{"formula": "amorphous InGaZnO4", "case": "nearest metal to an H on metal at interstitial H (charge -1)", "xc": "DFT (r2SCAN)", "remark": "such values missed their lab check, which had only other elements; a learned potential made the glass; some sites include a lasting rearrangement of the glass; most sites probably have a lower form", "mean absolute ¹¹⁵In NQCC (C_Q) for 16 sites occupied by In [MHz]": 223, "lowest absolute value of C_Q(¹¹⁵In) across 16 sites occupied by indium [MHz]": 112, "largest ¹¹⁵In NMR quadrupolar coupling magnitude C_Q among 16 sites where the atom in question is indium [MHz]": 420, "1σ spread in the magnitude of C_Q(¹¹⁵In) across 16 In sites [MHz]": 87, "size of the quadrupole coupling C_Q of ¹¹⁵In (mean over the 8 sites where it's bonded to 4 O and 1 H) [MHz]": 247, "size of the quadrupole coupling C_Q of ¹¹⁵In (mean over the 8 sites where it's bonded to 5 O and 1 H) [MHz]": 199}